Calculated properties

PBE0-D3(BJ)/SMD//B3LYP-D4 run on aqueous Si–N hydrolysis assisted by H3PO4 at the Si(OH)-NH corner site of a Si4(NH)6 cage cluster model of silicon nitride with the remaining corners capped by H, explicit solvation by 3 further H2O, 1 mol dm⁻³ etchant, by an associative mechanism (remark: this method missed its lab check; the change with temperature is unreliable; ωB97M-V's Si-N barriers are far below those from measured etch rates) finished: log10 of the pseudo-first-order Eyring rate constant per bond in s⁻¹ at 80 °C and 1 mol/L etchant = 4.7, log10 of the pseudo-first-order Eyring rate constant per bond in s⁻¹ at 160 °C and 1 mol/L etchant = 6.2
ωB97M-V/C-PCM//B3LYP-D4 run on hydrolysis of the Sc–O bond in the Sc2O3 cluster model Sc(OH)F(H2O)-OSc(OH)2(H2O) by H2O in aqueous solution, hydrolysis pathway, in pure water, 3 extra water molecules treated explicitly (remark: this method missed its lab check; the change with temperature is unreliable; the metal has fewer neighbors than in many solids, so may react far more easily than its film; the metal may hold too few waters; ωB97M-V's barriers on metals are below measured ones; forms with a further bridge, which can be much lower, were left out) finished: decadic logarithm of the Eyring–Polanyi rate per bond in s⁻¹ at 80 °C in neat water = 4.6, decadic logarithm of the Eyring–Polanyi rate per bond in s⁻¹ at 160 °C in neat water = 6.1
LC-ωPBE-D3(BJ)/SMD//B3LYP-D4 run on Si-H scission by H2O (aq., Si(GeH3)3-H cluster for SiGe), neat H₂O, associative path, 3 added explicit H₂O (remark: this method missed its lab check; the change with temperature is unreliable) finished: decadic logarithm of the Eyring–Polanyi rate per bond in s⁻¹ at 80 °C in neat water = -10.1, decadic logarithm of the Eyring–Polanyi rate per bond in s⁻¹ at 160 °C in neat water = -7.5
ωB97M-V/C-PCM//B3LYP-D4 run on reaction SiH(GeH3)F-H + F⁻ (Si-H cleavage, aqueous, SiGe cluster model), explicit solvation by 3 further H2O, 1 mol dm⁻³ etchant, by an associative mechanism (remark: this method missed its lab check; the change with temperature is unreliable) finished: log10 of the pseudo-first-order Eyring rate constant per bond in s⁻¹ at 80 °C and 1 mol/L etchant = -2.3